According to r²SCAN, tetragonal ErAu2 in No. 139 has an elastic constant C11 of 148 GPa, an elastic constant C12 of 97.1 GPa, an elastic constant C13 of 85.0 GPa, an elastic constant C33 of 225 GPa, an elastic constant C44 of 38.5 GPa and an elastic constant C66 of 78.2 GPa.
According to r²SCAN+rVV10, monoclinic CH3NH3InCl3 in No. 6 has an enthalpy of formation of -0.7 eV atom⁻¹.